formula, space group, system, theory, average DOS within approximately ±0.2 eV of the Fermi level [states/eV per atom]
AlCuNiZn, F-43m, "(110) surface plane, 8.2 Å thick film", DFT-r2SCAN, 0.379
BaRh₂Zn₂, I4/mmm, "(100) surface plane, 6.7 Å thick film", r²SCAN+SOC, 0.642